Within B2GP-PLYP-D3(BJ)//ωB97X-D3(BJ), the gas-phase dissociative ionization e⁻ + AcOMe → CH3CO + OCH3⁺ (rearranged) + 2 e⁻ (parent molecule: methyl acetate) (remark: this method's mean absolute error is over its lab check's limit) is found to have a thermochemical onset at 0 K of 11.36 eV.
An Al_La-V_La pair in hexagonal La₂O₃ [P3̄m1, #164] (most favourable atomic arrangement for each defect charge) was studied in HSE06 (remark: not checked against measurements), where its lowest eigenvalue of the elastic dipole tensor in charge state -3, with the Fermi level at the VBM (positive for lattice expansion) equals -7.1 eV, its elastic dipole tensor, middle principal component, q = -3, EF at VBM, positive if the defect expands the lattice equals -1.8 eV and its largest eigenvalue of the defect force-dipole tensor at charge -3, with the Fermi level at the valence band edge (positive when the defect expands the lattice) equals 3.4 eV.
Within DD-r²SCAN, interstitial N in beta-Ga2O3 [C2/m] (in its lowest form at each charge) (remark: not checked against measurements) is found to have a (1+/0) CTL above the VBM of 2.86 eV, a rate of change with pressure of ET − EV for the (+1/0) level of -6 meV/GPa and a pressure coefficient of the depth of the (+1/0) charge transition level below the conduction band edge of 51 meV/GPa.
Within LAK on r²SCAN geometries, an O atom (bonded to 1 In and 3 Zn; 3.42 Å from the defect) at an O vacancy (charge +2; the missing O was bonded to 2 In and 2 Zn; nearest metals In at 2.2 Å, Zn at 2.5 Å, Zn at 2.5 Å, In at 2.7 Å and In at 3.2 Å) in amorphous In-Zn-O with In:Zn = 1:3 (remark: such values missed their lab check; a learned potential made the glass) is found to have a ¹⁷O quadrupolar coupling constant C_Q of 3.96 MHz.
Within r2SCAN, an O atom (bonded to 3 In and 1 Ga; 2.75 Å from the defect) at an O vacancy holding one H (charge +1; as H on metal; the missing O was bonded to 3 In; nearest metals In at 2.0 Å, In at 2.2 Å, In at 2.3 Å, Ga at 3.2 Å and Zn at 3.6 Å) in InGaZnO₄ in a low-density amorphous state at 4.75 g/cm³ (remark: not checked against measurements; a learned potential made the glass; without the cell's charged background, about 0.2 eV higher per unit of positive charge; with the core hole its sign may differ) is found to have an O 1s BE shift (initial state only) vs. mean O BE of the defect-free film of -0.01 eV and an O 1s binding energy shift without final-state effects, relative to the same atom in the absence of the defect of 0.24 eV.
Within HSE06 on r²SCAN geometries, C [Fd3̄m, #227] ((001)[110] shear loading, all other σij = 0) (remark: the same calculation in r2SCAN missed its lab check; in r2SCAN an instability sets in before the peak) is found to have an estimated ideal shear strength (ISS) at the peak strain from r2SCAN of 102.8 GPa.
Within rev-vdW-DF2, Al substituting for W in free-standing monolayer 2H-WSe₂ (remark: such values missed their lab check) is found to have a (1−/2−) CTL above the VBM of 1.68 eV, a (1−/2−) CTL below the CBM of -0.08 eV and a charge-state transition energy E(-1/-2) on the absolute vacuum scale of -3.64 eV.
the FeBr₂⁺ + CO dissociation channel of isolated FeBr₂(CO)⁺ was studied in ωB97M-V//ωB97X-D3(BJ) (remark: not checked against measurements), where its reaction energy for dissociation at 0 K equals 1.09 eV.
Within r2SCAN, a B_Si-V_O pair in low quartz (SiO₂) (q = +1, point group C1) is found to have a mean separation of the defect's boron atom from 3 neighbouring oxygen atoms of 1.367 Å and a net spin magnetic moment of 0 Bohr magnetons.
ZnCl2 adsorbed on Rh(111) was studied in RPBE//rev-vdW-DF2 (remark: the same calculation in rev-vdW-DF2 missed its lab check; some starts fell apart, so it may be short-lived), where its adsorption energy E_ads (negative = bound) equals -0.72 eV and its formation energy relative to Zn(s), HCl(g) and H₂(g) equals -1.78 eV.
the gas-phase ligand exchange Rh(C2H4)2Cp + AlH3 → RhH(C2H4)2 + AlH2Cp was studied in PBE0-D3(BJ)//ωB97X-D3(BJ) (remark: not checked against measurements), where its singlet TS enthalpy at 298 K with respect to the isolated reactants (step 1 of 2) equals 9.0 kJ/mol.
Within RPBE//rev-vdW-DF2, the surface reaction RuO(C₆H₆)_ads → RuO_ads + C₆H₆_ads over Ru(101̄1) (remark: this method puts whole depositions too far uphill) is found to have an energy change of the surface reaction, each species adsorbed on its own of -0.24 eV.
Within r2SCAN, an O atom (neighbours In at 2.05 Å (which has 5 O), In at 2.20 Å (5 O), In at 2.23 Å (6 O); 2.36 Å from the defect) at an O vacancy (charge +1; the missing O was bonded to 3 In; nearest metals In at 1.9 Å, In at 2.0 Å, In at 2.1 Å, In at 3.5 Å and In at 3.8 Å) in amorphous In-Zn-O with In:Zn = 5:1 (remark: a learned potential made the glass; it may ionize in a larger cell; this form is never the stable one in HSE06) is found to have an atomic s spin population ρs in the PAW sphere of 0.006 electrons and a p contribution to the atom's net spin in its projector augmented-wave (PAW) sphere of 0.034 electrons.
the intermediate in the aqueous cleavage of the Ge-Ge bond of GeH(GeH3)(SiH3)-GeH3 (a cluster model of SiGe) by F⁻ (3 further explicit waters, etchant at 1 mol/L, direct path with no adduct; at this point: with the bond broken and a new group on the center) was studied in ωB97M-V/SMD//B3LYP-D4, where its Wiberg bond order between the central Ge and the leaving Ge equals 0.07, its intrinsic atomic orbital partial charge on the central germanium atom equals 0.50 e, its net atomic charge of the leaving Ge from IAO population analysis equals -0.32 e and its Ge-F Wiberg bond order (new bond) equals 0.47.
the reaction Me-amd* → CH3NC(CH3)NCH2* + H* on Al/Ni-terminated NiAl(110) (Me-amd: N,N'-dimethylacetamidinate) was studied in harmonic transition-state theory on optB88-vdW//rev-vdW-DF2 (remark: the same calculation in rev-vdW-DF2 missed its lab check on barriers), where its log10 of the forward rate coefficient in s⁻¹ at 200 °C equals 1.0, its log10 of the forward rate coefficient in s⁻¹ at 300 °C equals 3.0, its log10 of the forward rate coefficient in s⁻¹ at 400 °C equals 4.4 and its log10 of the reverse rate constant in s⁻¹ at 300 °C, per site at unit coverages equals 5.7.
Within r2SCAN, a N_O-N_O pair in alpha-Al₂O₃ (charge 0, C1 symmetry, atom: one of the defect's two N, with 1 N and 4 Al as neighbours) is found to have a largest eigenvalue of the on-site force-constant matrix (all other atoms held fixed) of 29.7 eV/Å², an intermediate principal value of the onsite force-constant tensor Φii (all other atoms clamped) of 21.6 eV/Å² and a smallest eigenvalue of the on-site force-constant matrix with all other atoms held fixed of 11.5 eV/Å².